At the PBEsol level, Zr2VMo2 [R-3m] (on the lattice of Ti2VMo2) shows a lowest Γ-point phonon frequency excluding acoustic modes (imaginary reported as negative) of 171.2 1/cm.